Calculated properties

Crystal & Symmetry & System & Method & Remark & Result \\
\hline
hydrogenated amorphous SiC with 42 atomic percent hydrogen (simulated as Si$_{40}$C$_{44}$H$_{60}$) & - & reaction Si-C + HBr → Si-Br + H-C of one molecule with one Si-C bond, bond with the minimum transition-state energy among those sampled & r2SCAN+rVV10 & barely checked against measurements; the glass is a bond-switching model; probably about 0.2 eV too low, to judge by coupled cluster on molecules; counts from a state in which the molecule or bond has already parted; the molecule is no longer intact at the start & activation energy relative to the molecule's lowest-energy state next to the bond 0.52 eV \\
isolated slab with 6 metal-atom layers built from bulk ferroelectric Pca21 Hf$_{0.5}$Zr$_{0.5}$O$_2$ in the (111) orientation & - & polar axis c, Hf and Zr in alternate planes, with 1 × (OH⁻ added on the positive face and H⁺ added on the negative face), doped with 1 La for Hf and 1 interstitial H per 45 Å² cell, dopants in the outermost cation layer at the polarization's positive face & one-shot HSE06 on r2SCAN+rVV10 orbitals and geometries & not checked against measurements & solution energy with chemical potentials set by H$_2$O, hexagonal La$_2$O$_3$ and monoclinic HfO$_2$ -2.179 eV per La \\
(101)-oriented alpha-cristobalite SiO$_2$ with 4.9 Q3 Si-OH surface sites per nm² & - & band of the torsion of OH bonded to Si (one mode per cell) at the reacting site after the step O-HfBr3* + NH3 → O-HfBr2(NH2)* + HBr (earlier: HfBr4 binds at O-H and loses Br as HBr), 1.6 nm² surface cell & rev-vdW-DF2 & not checked against measurements; the product may have lower forms & IR intensity per cell with the field normal to the surface 0.0 km/mol \\
fluorinated monoclinic HfO2(-111), with 18.3 F per nm² & - & ligand transfer F* + Al(C2H5)3 → C2H5* + AlF(C2H5)2, which hands C2H5 to a top Hf atom (originally bonded to 5 F and 3 O), 1.31 nm² cell & rev-vdW-DF2//r2SCAN+rVV10 & not checked against measurements; the starting site has a lower form; the surface is metastable, as it has a lower form & ΔE of the deepest bound state found vs. the separated reactants -1.63 eV; ΔE$_r$ from the lowest-energy bound state found to the separated products 1.78 eV \\
NH$_3$* → NH$_2$* + H* on Rh(111) at a MeCp precoverage of 1.9 nm⁻² & - & supercell area of 1.57 nm² & harmonic transition-state theory on r2SCAN+rVV10//rev-vdW-DF2 & the same calculation in rev-vdW-DF2 missed its lab check on clean surfaces' barriers; the slab's lower magnetic state isn't used & log₁₀ of the forward rate constant k$_f$ (s⁻¹) at 200 °C 1.1; log₁₀ of the forward rate constant k$_f$ (s⁻¹) at 300 °C 3.2; log₁₀ of the forward rate constant k$_f$ (s⁻¹) at 400 °C 4.7; common logarithm of the rate constant of the back reaction in s⁻¹ per site, at 300 °C and unit coverages 2.9; log10 γ (reaction probability per gas-phase collision with the surface, no blocking by the layer, 300 °C) -4.4 \\
single Sb atom adsorbed at a close-packed step of Ir(100) & - & - & transition-state theory on RPBE with r2SCAN+rVV10's prefactor & the same calculation in r2SCAN+rVV10 missed its lab check on barriers & hop-over (roll-over) step-descent rate per path at 25 °C 5.1e-08 s⁻¹; hop-over (roll-over) step-descent rate per path at 100 °C 0.00046 s⁻¹; hop-over (roll-over) step-descent rate per path at 250 °C 15 s⁻¹; hop-over (roll-over) step-descent rate per path at 400 °C 4700 s⁻¹ \\
amorphous InGaZnO$_4$ (a-InGaZnO$_4$) & - & Ga atom (with a share of the trapped electrons; neighbours O at 1.86, 1.91 and 1.95 Å; nearest metal Ga at 2.54 Å; 1.65 Å from the defect) at an O vacancy holding one H (charge -1; as H on metal; the missing O was bonded to 1 In and 2 Ga; nearest metals Ga at 1.7 Å, Ga at 1.8 Å, In at 2.4 Å, Zn at 2.8 Å and Zn at 3.2 Å) & HSE06 on r2SCAN geometries & such values missed their lab check; a learned potential made the glass; metals trap two of the electrons, and in HSE06 such forms are almost never as stable as charge +1 & ⁷¹Ga quadrupolar coupling constant C_Q -25.0 MHz; quadrupole asymmetry parameter η 0.29 \\
silicon carbodiimide nitride & #41 & iron in an interstitial position (Fe$_\text{i}$) & HSE06 & a lower state may be missing; this method missed its lab check on levels & ZPL energy for hole capture by the 0 charge state 3.34 eV; structural relaxation energy after a defect of charge 0 captures a hole 2.09 eV; average vibrational quantum for hole capture by a center of charge 0 64 meV; classical activation energy for non-radiative capture of a hole by the defect with charge 0 0.19 eV; luminescence peak if a centre of charge 0 captures a hole radiatively 1.25 eV; emission FWHM at 300 K for hole capture in charge state 0 0.94 eV \\
a-Ta$_2$O$_5$ between two TiN(001) contacts (5.2 extra O/nm²) & - & Ta atom (bonded to 1 N at 1.88 Å and 4 O at 1.90 to 2.04 Å; bonded to the added N; 3.8 Å into the amorphous Ta2O5 from the electrode's outer plane) at N on O's site (2.0 Å into the amorphous Ta2O5 from the electrode's outer plane) in a stack & r2SCAN ΔSCF & atoms' shifts narrowly missed their lab check; one small model of the interface; the shift's zero is unsure by a few tenths of an eV & Ta 4f binding energy shift with respect to the average in defect-free amorphous Ta$_2$O$_5$ at 3–5.5 Å from the metal -0.74 eV \\
amorphous In-Ga-Zn oxide (In:Ga:Zn = 2:1:2) & - & O atom (bonded to 3 In; 2.09 Å from the defect) at interstitial H (charge +1; as a hydroxyl; nearest metals Zn at 2.5 Å, Zn at 2.6 Å, In at 2.8 Å, In at 2.8 Å and In at 3.2 Å) & r²SCAN & not checked against measurements; a learned potential made the glass; includes a lasting rearrangement of the glass; without the cell's charged background, about 0.2 eV higher per unit of positive charge; with the core hole its sign may differ & initial-state contribution to the O 1s binding energy shift from the average over O atoms in the defect-free film -0.08 eV; O 1s BE shift (initial state only, same atom, defective minus pristine) 0.30 eV \\
the reaction Ni(Cp)* + H* → Ni* + CpH* on Al-terminated Ni2Al3(10-11) & - & - & rev-vdW-DF2 & this method puts whole depositions too far uphill & energy change of the surface reaction, each species adsorbed on its own 0.84 eV \\
bare Ti(0001) & - & ordered monolayer of the phosphonic acid C10H6F17O3P (R-PO(OH)2 → RPO3H* + ½ H2, R = 1H,1H,2H,2H-perfluorodecyl), 2.69 molecules per nm², 1 per cell & rev-vdW-DF2 & this kind of calculation missed its lab check; r2SCAN+rVV10's magnetism here may be an artefact; such tilts were far too large; a packing that reacted further is lower, so the layer may not last; without spin, though the layer may be magnetic & chain tilt angle from the surface normal 50 ° \\
reaction Mo((CH3)3CN)2(N(CH3)2)2* → Mo((CH3)3CN)2(CH3NCH2)(N(CH3)2)* + H* on Mo/Si-terminated tetragonal MoSi2(110) & - & - & RPBE//rev-vdW-DF2 & - & transition-state energy relative to the gas-phase reactant 0.97 eV \\
germanium & #227 & ordered substitutional alloy with Be occupying 1/16 of the Ge sites, R3m Ge$_{15}$Be simulation cell, zero net charge & RPBE & - & mean a-axis lattice parameter in terms of the host cell 5.750 angstrom \\
capacitor stack at 0 V (film: wurtzite AlN (0001), both electrodes: Ru (0001)) & - & 8 cation planes thick, hcp Ru strained to fit the film, abrupt single-domain model, with 2/3 N added for each outermost cation at its top interface, polarized toward the top interface, planes counted from the interface that the polarization points away from & r2SCAN+rVV10 & not checked against measurements & avg. cation Bader charge, cation plane no. 1 2.39 e; avg. cation Bader charge, cation plane no. 2 2.40 e; avg. cation Bader charge, cation plane no. 3 2.40 e; avg. cation Bader charge, cation plane no. 4 2.40 e; avg. cation Bader charge, cation plane no. 5 2.40 e; avg. cation Bader charge, cation plane no. 6 2.40 e \\
palladium & #225 & Ar bound to a monovacancy, exposed to Ar at a partial pressure of 1 bar, vacancy population equilibrated, in the absence of compound formation & r²SCAN & not checked against measurements; run without spin, though r2SCAN would give the crystal moments & log₁₀ c$_{eq}$ (dissolved Ar atoms per host atom, T = 100 °C) -69.1; log₁₀ c$_{eq}$ (dissolved Ar atoms per host atom, T = 400 °C) -41.2; log₁₀ c$_{eq}$ (dissolved Ar atoms per host atom, T = 800 °C) -28.2 \\
amorphous In-Ga-Zn-O (In:Ga:Zn = 2:1:3) & - & Zn atom (bonded to 4 O; 3.72 Å from the defect) at an O vacancy holding one H (charge +1; as H on metal; the missing O was bonded to 2 In and 2 Zn; nearest metals Zn at 2.0 Å, In at 2.1 Å, In at 2.4 Å, Zn at 2.5 Å and Zn at 3.5 Å) & r²SCAN & not checked against measurements; a learned potential made the glass; without the cell's charged background, about 0.2 eV higher per unit of positive charge; with the core hole its sign may differ & initial-state contribution to the Zn 1s binding energy shift from the average over Zn atoms in the defect-free film -0.18 eV; Zn 1s BE shift (initial state only, same atom, defective minus pristine) 0.19 eV \\
Ni(CH$_2$CHCH$_2$)$_2$* → Ni(CH$_2$CHCH$_2$)(CH$_2$CCH$_2$)* + H* on the Ni-terminated δ-Ni$_2$Si(100) surface (b < a < c setting) with 4.8 I/nm² preadsorbed & - & supercell area of 1.05 nm² & harmonic transition-state theory on optB88-vdW//rev-vdW-DF2 & the same calculation in rev-vdW-DF2 missed its lab check on clean surfaces' barriers; close to its periodic image, so may depend on the cell's size; the barrier may be too high, as the path starts above the reactants' lowest state; the layer rearranges into a higher form than its reference, and a lower one may exist; may be too fast, as any rise to the separated fragments isn't counted & log₁₀ of the forward rate constant k$_f$ (s⁻¹) at 200 °C -4.9; log₁₀ of the forward rate constant k$_f$ (s⁻¹) at 300 °C -1.9; log₁₀ of the forward rate constant k$_f$ (s⁻¹) at 400 °C 0.3 \\
4H-SiC(000-1), with one H on each top C atom & - & etch step (*Si)2CH2 → the surface without it + CH2(g) (CH2 leaving; once the site has reacted with 1 H2), 0.98 nm² cell & RPBE//r2SCAN+rVV10 & r2SCAN+rVV10 missed its lab check on barriers; a spin crossing wasn't calculated; no saddle was found; on the hexagonally stacked one of this polytype's two terraces & barrier height 3.80 eV \\
amorphous In-Ga-Zn oxide (In:Ga:Zn = 2:3:1) & - & O atom (bonded to 1 In, 2 Ga and 1 Zn; 2.48 Å from the defect) at an O vacancy holding two H (charge 0; as two H on metals; the missing O was bonded to 2 In and 1 Ga; nearest metals Ga at 1.8 Å, In at 2.1 Å, In at 2.5 Å, Ga at 3.0 Å and Zn at 3.0 Å) & r²SCAN & not checked against measurements; a learned potential made the glass; with the core hole its sign may differ & initial-state contribution to the O 1s binding energy shift from the average over O atoms in the defect-free film 0.62 eV; O 1s BE shift (initial state only, same atom, defective minus pristine) -0.43 eV \\
SiH3N(CH3)2 adsorbed on Si-terminated PtSi(011) (axes b < a < c) precovered with 3.8 CH3 per nm² & - & supercell area of 1.58 nm² & rev-vdW-DF2 & - & shortest adsorbate-to-substrate N–Si bond distance 2.00 angstrom; d_C–N of the adsorbed species 1.50 angstrom; d_N–Si of the adsorbed species 1.85 angstrom; r$_{max}$(Si–H), adsorbate-internal bonds 1.50 angstrom \\
amorphous In-Ga-Zn-O (In:Ga:Zn = 1:3:6) & - & Ga atom (neighbours O at 1.83, 1.85, 1.90 and 1.91 Å; nearest metal Zn at 2.93 Å), melt-quench model no. 5, without defects & LAK ΔSCF on r2SCAN geometries & not checked against measurements; a learned potential made the glass & Ga 2p core-level binding energy shift relative to the Ga average in the defect-free film 0.08 eV \\
gas-phase reaction Hf(MeCp)2(CH3)2 + SiF(OH)(OSiH3)2 → Hf(OSiF(OSiH3)2)(MeCp)2(CH3) + CH4 & - & second reactant: a molecular model of a silanol beside a fluoride; surface modeled: silica & ωB97X-D3(BJ) & - & d(H–O) of the reacting bond in the second reactant 0.96 angstrom; second-reactant Mayer bond order for the H–O bond that undergoes reaction 0.93 \\
amorphous In-Ga-Zn-O (In:Ga:Zn = 2:2:1) & - & O atom (of a hydroxyl; neighbours Zn at 2.02 Å (which has 4 O), Ga at 2.03 Å (5 O), In at 2.30 Å (6 O); H at 0.971 Å; 0.97 Å from the defect) at interstitial H (charge +1; as a hydroxyl; nearest metals Ga at 2.4 Å, In at 2.5 Å, Ga at 2.5 Å, Zn at 2.6 Å and Ga at 2.9 Å) & r2SCAN with half a core hole & such values missed their lab check; a learned potential made the glass & O K-edge absorption onset shift relative to the same atom without the defect 1.63 eV; E$_{centroid}$(with defect) − E$_{centroid}$(without defect) for the same atom's O K-edge absorption 1.09 eV \\